crystal	symmetry	case	method	remark	result
TiWAl6	C2/m, #12	Ti_Al⁰ defect (next to 8 Al, 1 Ti and 3 W), supercell size: 24 atoms, reference: pure elements	PET-OMat-S (machine-learned potential)	-	formation energy E_f 0.54 eV
Sn3PtSe8	P2/m, #10	Pt_i⁰ defect, supercell size: 24 atoms, reference: pure elements	PET-MAD-S 1.6 (machine-learned potential)	doubtful: it includes the strain energy of another functional's geometry	formation energy E_f 1.24 eV
tungsten ditelluride	-	atomically thin sheet	HSE06	-	VBM depth below vacuum 5.05 eV
AlGaAs2	Cm	-	PET-OMAD-S (machine-learned potential)	-	atomic volume 22.8 Å³/atom